Computed values

PET-OMat-S (machine-learned potential) gives ordered Ba2Zn0.5Cd0.5AsSb (Cm) a polycrystalline shear wave velocity of 1.827 km/s and a Debye temperature ΘD from the average sound velocity of 184.4 K.
BEEF-vdW gives NaCuAgPS4 (I-4) a polycrystalline shear wave velocity of 1.970 km/s and a Debye temperature ΘD from the average sound velocity of 238.2 K.